Computed values

Compound, Space group, Functional, Atomic volume [Å³/atom]
Cs4PuF10, C2/m, r2SCAN+U, 22.7
Ba3CaTe4, P2/c, r2SCAN+rVV10, 40.4